Calculated properties

Mg at the Σ13 (510)[001] STGB in fcc Cu (1 solute atom per 0.98 nm²) was studied in PBEsol (remark: the same calculation in r2SCAN missed its lab check), where its segregation energy from a substitutional site in bulk Cu (negative if bound) (most stable site) equals -1.07 eV. Mo (molybdenum) in Im-3m, No. 229 (under uniaxial tension along [111], all other stress components relaxed) was studied in RPBE (remark: the same calculation in r2SCAN missed its lab check; in r2SCAN an instability sets in before the peak), where its ideal tensile strength (first peak of the true stress) equals 28.9 GPa. Within r2SCAN, the Mo/MoO2/Mo via interface, bcc (110) on both sides, with ≈10 Å of melt-quenched MoO2 (ground state among 3 small samples only, first-named layer at the bottom, close-packed rows parallel across the stack) (remark: a learned potential made the glass; the film has reacted with the leads) is found to have a net Bader charge per area of the lower Mo of 7.5 e/nm², a net Bader charge per area of the MoO2 of -13.7 e/nm² and a net Bader charge per area of the upper Mo of 6.3 e/nm². t-HfO2 (space group P42/nmc) co-doped with 6.25% Al and 6.25% Sc on cation sites plus 3.12% compensating V_O per O site (no applied stress, one SQS realization with cell contents Hf28Al2Sc2O62) was studied in r2SCAN+rVV10 (remark: the tetragonal cell is distorted, and is tetragonal only on average), where its mean Born effective charge of Al equals 3.09 e, its mean Born effective charge of Hf equals 5.16 e, its mean Born effective charge of Sc equals 3.90 e and its mean Born effective charge of O equals -2.56 e. the gas-phase dissociative electron attachment e⁻ + Ir(MeCp)(C2H4) → Ir(C2H4) + MeCp⁻ was studied in ωB97M-V//ωB97X-D3(BJ) (remark: not checked against measurements), where its thermochemical threshold energy at 0 K equals 2.29 eV. the originally bare (010) face of alpha-MoO3 after uptake of 10.8 HF molecules per square nanometer (cell area 1.29 nm²) was studied in r2SCAN+rVV10 (remark: a rebuilt layer, which a real surface needn't reach; the slab may be too thin), where its shift of the vacuum level from the unmodified surface (against the potential deep in the slab) equals -0.59 eV. a substitutional Si atom occupying the Hf site at the (011) wall between head-to-tail 90° domains in polar orthorhombic HfO2 (Pca21) (b–c twin boundary via (a,c,b), defect with q = 0 at (0.5, 0.5, 0) in nonpolar parent coordinates, areal defect density 1/(74 Å²), boundary migrates with O remaining in the same cation tetrahedron) was studied in r2SCAN+rVV10 (remark: not checked against measurements), where its barrier for the same area of wall without the defect equals 0.069 eV. Within rev-vdW-DF2, the reaction Al(dmap)(CH3)* → Al(dmap)* + CH3* on Al-terminated θ-CuAl2(001) (dmap: 1-dimethylamino-2-propoxide) is found to have a Al-C distance in the transition state (breaking bond) of 2.52 Å, a magnitude of the transition state's imaginary frequency (rigid slab) of 95 cm-1, a net Bader charge on the adsorbate in the transition state of -0.52 e and a zero-point correction to the forward barrier of -0.02 eV.